Calculated properties

Q: What does r2SCAN+rVV10 give for a (100)-oriented surface of monoclinic BiAgCsCl6 (space group C2) (10.7 Å thick)?
A: The surface energy is 0.17 J/m².

Q: What does HSE give for a (11-20)-oriented surface of rhombohedral Ni2MoSi3 (space group R3m) (3.7 Å thick) (remark: doubtful: it includes the strain energy of another functional's geometry)?
A: The surface energy is 1.81 J/m².

Task: estimate the r²SCAN result for the (110) surface of Fe2CoPtB2 (space group Fmm2) (5.5 Å film).
Answer: surface energy 2.16 J/m²

Q: What does HSEsol give for a (010)-oriented surface of orthorhombic Ni3PtCo2 (space group Amm2) (3.9 Å thick) (remark: doubtful: it includes the strain energy of another functional's geometry)?
A: The surface energy is 2.05 J/m².